First-principles data

When monoclinic CuV2P3O12 in C2 is calculated with r²SCAN+U, the volume is 11.9 Å³/atom.

We ran DFT (r2SCAN) on NiAgIn4 in P4/mmm and found that its interband ε2 (0.5 eV) is 73, its interband ε2 (0.75 eV) is 41, its interband ε2 (1 eV) is 21, its interband ε2 (1.25 eV) is 15, its interband ε2 (1.5 eV) is 15 and its interband ε2 (2 eV) is 30.

We ran hybrid DFT (HSE06) on Al2CS in I-42d and found that its computed least direct gap is 2.52 eV and its computed band gap with spin-orbit coupling is 2.51 eV.

When SrPtZn2Ga in Imm2 is calculated with DFT (r2SCAN), the electrons per atom (filled shells, Pt 5d) is 9.3, the band centre from the Fermi level (filled shells, Pt 5d) is -3.18 eV, the electrons per atom (filled shells, Zn 3d) is 10, the band centre from the Fermi level (filled shells, Zn 3d) is -7.44 eV, the electrons per atom (filled shells, Ga 4s) is 1.5 and the band centre from the Fermi level (filled shells, Ga 4s) is -6.55 eV.

We ran r²SCAN+rVV10 on triclinic C16H24N6O22 in P-1 and found that its mean Bader basin volume (C) is 6.2 Å³, its mean Bader basin volume (H) is 1.7 Å³, its mean Bader basin volume (O) is 16.5 Å³ and its mean Bader basin volume (N) is 13.2 Å³.

When rhombohedral AgSbTe2 is calculated with r²SCAN+rVV10, the plasma frequency is 2.78 eV, the rms Fermi velocity is 5.63 ×10⁵ m/s, the resistivity times mean free path is 38.1 ×10⁻¹⁶ Ω m², the lowest plasma frequency is 2.78 eV, the highest plasma frequency is 2.79 eV and the resistivity times mean free path along best axis is 38.0 ×10⁻¹⁶ Ω m².

When BaTb2S4 in Pnma is calculated with r²SCAN+rVV10, the field gradient Vzz (Ba) is 3.31 ×10²¹ V/m², the field gradient's asymmetry (Ba) is 0.86, the quadrupole coupling size (Ba) is 18.9 MHz and the highest NQR line (Ba) is 10.5 MHz.

When monoclinic Lu3GdS6 in P21/m is calculated with r²SCAN + SOC, the spin magnetisation is 0.37 T.

We ran r²SCAN+U shifted to the HSE06 gap on monoclinic WZrCa2O6 in P21/c and found that its computed onset above band gap is 0.25 eV, its onset of direct absorption at 10 per μm is 2.92 eV, its direct absorption at 589 nm is 0.50 per μm and its efficiency of an ideal solar cell 0.5 μm thick by direct absorption is 21.5 %.

When YPdAuSn in F-43m is calculated with DFT (r2SCAN), the unscreened plasma energy of free electrons is 5.37 eV, the lowest plasmon is 12.48 eV, the plasmonic quality −ε1/ε2 at 633 nm is 1.4, the sunlight absorbed by an opaque piece is 36 %, the daylight through a 10 nm film is 44 % and the mean interband ε2 from 800 to 2500 nm is 38.

We ran r²SCAN+rVV10 on triclinic C5H10N2O7P2 in P-1 and found that its electrons per atom (filled shells, O 2p) is 5.0, its band centre from the valence band top (filled shells, O 2p) is -3.29 eV, its electrons per atom (filled shells, N 2p) is 3.4 and its band centre from the valence band top (filled shells, N 2p) is -6.07 eV.

When orthorhombic IrNdGe2 in Immm is calculated with DFT (r2SCAN), the mean Bader basin volume (Nd) is 19.1 Å³, the mean Bader basin volume (Ir) is 22.8 Å³ and the mean Bader basin volume (Ge) is 18.8 Å³.

When tetragonal Rh4La2Sb3Te in P-4m2 is calculated with DFT (r2SCAN), the mean Bader charge (La) is 1.60 e, the mean Bader charge (Rh) is -0.76 e, the mean Bader charge (Sb) is -0.01 e and the mean Bader charge (Te) is -0.11 e.

We ran DFT (r2SCAN) on RbCaRu2O8 in P-3m1 and found that its nearest neighbours (Ru–O) is 1.72 Å, its nearest neighbours (Ca–O) is 2.31 Å and its nearest neighbours (Rb–O) is 3.00 Å.

We ran DFT (r2SCAN) on orthorhombic TlH2PO3 in Pna21 and found that its mean Bader basin volume (Tl) is 32.3 Å³, its mean Bader basin volume (H) is 6.1 Å³, its mean Bader basin volume (P) is 3.9 Å³ and its mean Bader basin volume (O) is 17.5 Å³.

We ran DFT (r2SCAN) on hexagonal Sm5Si3C in P63/mcm and found that its reflectance (450 nm) is 44 %, its reflectance (550 nm) is 45 %, its reflectance (633 nm) is 44 % and its reflectance (650 nm) is 43 %.

When triclinic C22H18O8 in P-1 is calculated with r²SCAN+rVV10 shifted to the HSE06 gap, the refractive index at 589 nm (at 48° from b) is 1.67, the refractive index at 589 nm (at 46° from a) is 1.96 and the refractive index at 589 nm (at 36° from c) is 2.01.

When orthorhombic UBa2RbSe5 in Immm is calculated with hybrid DFT (HSE06), the computed band gap is 1.60 eV.

We ran r²SCAN shifted to the HSE06 gap on monoclinic BiLa2H3 in C2/m and found that its computed onset above band gap is 0.24 eV, its onset of direct absorption at 10 per μm is 1.42 eV, its direct absorption at 589 nm is 34 per μm and its efficiency of an ideal solar cell 0.5 μm thick by direct absorption is 23.6 %.

We ran r²SCAN+rVV10 on monoclinic RbSbP2S6 in P21 and found that its electron density of states mass is 2.4 m_e, its effective density of conduction states at 300 K is 9.6e+19 per cm³, its distance to the next conduction band is 0.24 eV, its hole mass is 2.2 m_e, its hole density of states mass is 2.1 m_e and its effective density of valence states at 300 K is 7.5e+19 per cm³.

When rhombohedral AlZn2Pd4Ca in R-3m is calculated with DFT (r2SCAN), the permittivity at 633 nm (ε1) is -7.7 and the permittivity at 633 nm (ε2) is 11.

When tetragonal GaIrNiHf in I-4m2 is calculated with DFT (r2SCAN), the electrons per atom (filled shells, Hf 5d) is 3.1, the band centre from the Fermi level (filled shells, Hf 5d) is -3.41 eV, the electrons per atom (filled shells, Ni 3d) is 8.8, the band centre from the Fermi level (filled shells, Ni 3d) is -2.25 eV, the electrons per atom (filled shells, Ir 5d) is 8.0 and the band centre from the Fermi level (filled shells, Ir 5d) is -3.39 eV.

When tetragonal TlIBr in I4/mmm is calculated with r²SCAN+rVV10, the shear modulus is 5.1 GPa, the Young's modulus is 13.8 GPa, the Poisson ratio is 0.35, the density is 5.96 g/cm³, the hydrostatic bulk modulus is 14.9 GPa and the universal anisotropy index is 18.

We ran DFT (r2SCAN) on ruthenium-99 Mössbauer spectra of monoclinic RuBi2CaO8 in P2/m and found that its isomer shift against Ru metal (Ru) is -0.06 mm/s, its quadrupole coupling (Ru) is 0.72 mm/s, its field gradient Vzz (Ru) is 9.35 ×10²¹ V/m² and its field gradient's asymmetry (Ru) is 0.46.

We ran r²SCAN+rVV10 shifted to the HSE06 gap on rhombohedral YBrF2 in R-3m and found that its refractive index at long wavelengths is 1.81, its electronic permittivity is 3.27, its refractive index at 589 nm is 1.84, its birefringence at long wavelengths is 0.008, its birefringence at 589 nm is 0.009 and its Abbe number is 41.

When AgGa2O2(PO4) in C2/c is calculated with DFT (r2SCAN), the r2SCAN gap without the coupling is 2.59 eV.

We ran r²SCAN+rVV10 on monoclinic C14H20O3S in C2 and found that its distance to the next valence band is 0.00 eV.

When Y3Zn2Al7 in R-3m is calculated with DFT (r2SCAN), the shear modulus is 64.0 GPa, the Young's modulus is 154 GPa, the Poisson ratio is 0.20, the density is 4.30 g/cm³, the hydrostatic bulk modulus is 86.8 GPa and the universal anisotropy index is 0.03.

When triclinic C8H9BrF3NO in P1 is calculated with r²SCAN+rVV10, the distance to the next valence band is 0.03 eV.

When C7H6CoN4 in C2/c is calculated with r²SCAN+rVV10, the electrons per atom (filled shells, H 1s) is 0.7 and the band centre from the valence band top (filled shells, H 1s) is -6.74 eV.

We ran r²SCAN shifted to the HSE06 gap on monoclinic Ca10VO24P5F2 in Pm and found that its onset of direct absorption at 1 per μm is 5.65 eV, its computed onset above band gap is 0.02 eV, its onset of direct absorption at 10 per μm is 6.31 eV, its direct absorption at 589 nm is 0.00 per μm and its efficiency of an ideal solar cell 0.5 μm thick by direct absorption is 0.0 %.

When orthorhombic VF5 in Pnma is calculated with r²SCAN+rVV10, the gap slope with pressure is -15.8 meV/GPa, the computed gap slope with log volume is 0.27 eV, the computed least direct gap slope with log volume is 0.20 eV and the hydrostatic bulk modulus is 17.1 GPa.